Simulation summary

## AlInGaAs3 (space group Cc)
PBE+D3 results
remark: doubtful: it includes the strain energy of another functional's geometry
energy relative to the composition-weighted average of In2GaAs3 and Al2GaAs3 in their Imm2 forms: 1.913 meV/atom